Compound, Symmetry, Theory, Largest shear thickness coupling k2 [%], Largest clamped film e31f [C/m²], Largest harvesting figure [GPa]
magnesium iodate, P2₁, r²SCAN, 29.3, 0.28, 0.9
potassium nickel phosphate, Pna2₁, r²SCAN+U and HSE06, 2.5, 0.29, 1.4
CdZnO2, Pna21, r²SCAN, 23.6, 1.69, 24.5
ordered ZnTe₀.₂Se₀.₈, I4̄m2, r²SCAN, 0.0, 0.04, 0
GeAsP, P2₁, r²SCAN+rVV10 and r²SCAN, 0.7, 0.20, 0.32
CsVP₂S₇, C2, r²SCAN and HSE06, 7.0, 0.37, 1.3
SrAg2GeSeS3, P1, r²SCAN, 3.7, 0.38, 1.0
SrAg₂GeSe₂S₂, C2, r²SCAN, 3.6, 0.47, 1.5
Zn₃CoAl₈O₁₆, P4̄m2, r²SCAN+U and HSE06, 0.0, 0.01, 0
Cu₂InGaS₄, I4̄, r²SCAN, 0.9, 0.22, 0.5
ZnGeAsP, Cc, r²SCAN, 0.2, 0.15, 0.2
CuInCr4Se8, F-43m, r²SCAN+U and HSE06, 0.2, 0.09, 0.1
luzonite-type In₀.₂₅Ga₀.₇₅P, -, r²SCAN, 0.2, 0.11, 0.1
SrSnTeO₆, P312, r²SCAN, 0.5, 0.25, 0.73
HfTi2Pt4Sb4, I-42m, r²SCAN, 0.4, 0.21, 0.25
LaMg2VN4, Pmn21, r²SCAN, 9.5, 1.04, 8.9
bulk Janus 3R-molybdenum sulfoselenide, -, r²SCAN+rVV10 and r²SCAN, 3.5, 0.65, 3.0
LaCuZnP₂, P3m1, r²SCAN, 4.7, 0.70, 2.1
La₂Bi₄O₉, C2, r²SCAN, 16.6, 1.88, 7.8
Cu₂GaBSe₄, I4̄, r²SCAN, 0.1, 0.12, 0.1
Sr2Ga2SiO7, P21, r²SCAN, 0.8, 0.23, 0.63
low-temperature germanium disulphide, Fdd2, r²SCAN+rVV10 and r²SCAN, 0.8, 0.08, 0.13
Zn₄P₆N₁₂S, I4̄3m, r²SCAN, 0.2, 0.11, 0.2
Sn₃As₄, P4̄3m, r²SCAN+rVV10 and r²SCAN, 1.6, 0.29, 0.56
ordered Hg₀.₅Cd₀.₅Te, P4̄m2, r²SCAN+rVV10 and r²SCAN, 0.2, 0.09, 0.1
Cd2TeS, R3m, r²SCAN+rVV10 and r²SCAN, 1.5, 0.19, 0.4
AuSiP, R3m, r²SCAN, 0.2, 0.12, 0.12
CaLaPTe, R3m, r²SCAN+rVV10 and r²SCAN, 0.5, 0.21, 0.29
Mg₂Cd₂TeSe₃, C2, r²SCAN+rVV10 and r²SCAN, 2.7, 0.24, 0.8
ZnTeO₄, Pnc2, r²SCAN, 1.0, 0.28, 0.56
NaH₆TeO₆F, R3, r²SCAN+rVV10 and r²SCAN, 1.4, 0.25, 1.1
La₃AgSnSe₇, P6₃, r²SCAN+rVV10 and r²SCAN, 6.9, 0.82, 4.0